Simulation summary

Crystal & Symmetry & Method & Result \\
\hline
Cs$_2$KLuI$_6$ & #225 & r2SCAN+rVV10 shifted to the HSE06 gap & refractive index extrapolated to infinite wavelength 1.84; high-frequency dielectric constant ε$_∞$ 3.37; n(589 nm) 1.89; Abbe's number 22; direct absorption edge (α = 1 μm⁻¹) 4.78 eV; calculated absorption onset energy minus bandgap 0.23 eV \\
PbMgIn$_2$Br$_6$ & #146 & r2SCAN+rVV10 shifted to the HSE06 gap & refractive index extrapolated to infinite wavelength 2.14; high-frequency dielectric constant ε$_∞$ 4.57; n(589 nm) 2.25; birefringence Δn at long wavelengths 0.063; 589 nm birefringence 0.072; Abbe's number 14 \\
KNpO2(CO3) & P63/mmc & r2SCAN shifted to the HSE06 gap & refractive index extrapolated to infinite wavelength 1.70; high-frequency dielectric constant ε$_∞$ 2.90; n(589 nm) 1.72; birefringence Δn at long wavelengths 0.144; 589 nm birefringence 0.148; Abbe's number 65 \\
CsAsSe$_2$ & #61 & r2SCAN+rVV10 shifted to the HSE06 gap & refractive index extrapolated to infinite wavelength 2.42; high-frequency dielectric constant ε$_∞$ 5.84; n(589 nm) 2.74; birefringence Δn at long wavelengths 0.212; 589 nm birefringence 0.194; direct absorption edge (α = 1 μm⁻¹) 2.21 eV \\
Tl$_3$VO$_4$ & #44 & r2SCAN shifted to the HSE06 gap & refractive index extrapolated to infinite wavelength 2.28; high-frequency dielectric constant ε$_∞$ 5.19; n(589 nm) 2.40; birefringence Δn at long wavelengths 0.073; 589 nm birefringence 0.104; Abbe's number 14 \\
C$_{18}$H$_{24}$Br$_4$I$_2$S$_8$ & #12 & r2SCAN+rVV10 shifted to the HSE06 gap & refractive index extrapolated to infinite wavelength 2.39; high-frequency dielectric constant ε$_∞$ 5.69; n(589 nm) 1.97; birefringence Δn at long wavelengths 1.487; 589 nm birefringence 0.368; direct absorption edge (α = 1 μm⁻¹) 1.02 eV \\
SrLaAgS$_3$ & #12 & r2SCAN+rVV10 shifted to the HSE06 gap & refractive index extrapolated to infinite wavelength 2.43; high-frequency dielectric constant ε$_∞$ 5.90; n(589 nm) 2.62; birefringence Δn at long wavelengths 0.032; 589 nm birefringence 0.105; direct absorption edge (α = 1 μm⁻¹) 2.39 eV \\
YPaN$_2$Te & #107 & r2SCAN shifted to the HSE06 gap with spin–orbit coupling & refractive index extrapolated to infinite wavelength 3.04; high-frequency dielectric constant ε$_∞$ 9.21; n(589 nm) 3.66; birefringence Δn at long wavelengths 0.265; 589 nm birefringence 0.479; direct absorption edge (α = 1 μm⁻¹) 1.94 eV \\
GdZrF$_7$ & #4 & r2SCAN shifted to the HSE06 gap & refractive index extrapolated to infinite wavelength 1.48; high-frequency dielectric constant ε$_∞$ 2.18; n(589 nm) 1.48; birefringence Δn at long wavelengths 0.013; 589 nm birefringence 0.014; Abbe's number 85 \\
La$_3$ONSe$_2$ & #12 & r2SCAN shifted to the HSE06 gap & refractive index extrapolated to infinite wavelength 2.42; high-frequency dielectric constant ε$_∞$ 5.87; n(589 nm) 2.57; birefringence Δn at long wavelengths 0.056; 589 nm birefringence 0.054; Abbe's number 12 \\
K2CuSb & Cmcm & r2SCAN+rVV10 shifted to the HSE06 gap & refractive index extrapolated to infinite wavelength 2.54; high-frequency dielectric constant ε$_∞$ 6.44; n(589 nm) 3.08; birefringence Δn at long wavelengths 0.372; 589 nm birefringence 0.590; direct absorption edge (α = 1 μm⁻¹) 2.22 eV \\
Cs3KTl2H6 & P-3m1 & r2SCAN+rVV10 shifted to the HSE06 gap & refractive index extrapolated to infinite wavelength 2.06; high-frequency dielectric constant ε$_∞$ 4.25; n(589 nm) 2.25; birefringence Δn at long wavelengths 0.008; 589 nm birefringence 0.056; direct absorption edge (α = 1 μm⁻¹) 2.58 eV \\
VI$_3$ & #15 & r2SCAN+U+rVV10 shifted to the HSE06 gap & refractive index extrapolated to infinite wavelength 2.39; high-frequency dielectric constant ε$_∞$ 5.72; n(589 nm) 2.68; birefringence Δn at long wavelengths 0.255; 589 nm birefringence 0.372; direct absorption edge (α = 1 μm⁻¹) 1.86 eV \\
TlRe$_6$Se$_8$Cl$_3$ & #2 & r2SCAN shifted to the HSE06 gap & refractive index extrapolated to infinite wavelength 3.01; high-frequency dielectric constant ε$_∞$ 9.05; n(589 nm) 3.49; birefringence Δn at long wavelengths 0.102; 589 nm birefringence 0.210; direct absorption edge (α = 1 μm⁻¹) 2.22 eV \\
KCuHfSe$_2$S & #63 & r2SCAN shifted to the HSE06 gap & refractive index extrapolated to infinite wavelength 2.71; high-frequency dielectric constant ε$_∞$ 7.34; n(589 nm) 3.01; birefringence Δn at long wavelengths 0.439; 589 nm birefringence 0.473; direct absorption edge (α = 1 μm⁻¹) 1.41 eV \\
KCoVCl$_6$ & #5 & r2SCAN+U+rVV10 shifted to the HSE06 gap & refractive index extrapolated to infinite wavelength 1.75; high-frequency dielectric constant ε$_∞$ 3.07; n(589 nm) 1.79; birefringence Δn at long wavelengths 0.040; 589 nm birefringence 0.049; Abbe's number 27 \\